Calculated properties

1. NaCu2MnBr6 (C2/c): r2SCAN+U+rVV10 local magnetic moment on Cu -0.27 Bohr magnetons, local magnetic moment on Mn 4.45 Bohr magnetons
2. PuReB4 (Pbam): r2SCAN unsigned on-site spin magnetic moment (Pu, w/ SOC) 4.02 Bohr magnetons